| Formula | Space group | Method | Remark | Energy of mixing from YAgSe2 and YAgTe2 in the P-3m1 structure [meV/atom] |
|---|---|---|---|---|
| trigonal Y₄Ag₄TeSe₇ | P3m1, No. 156 | PBEsol | doubtful: the cell and its end members may not have kept one structure | 6.489 |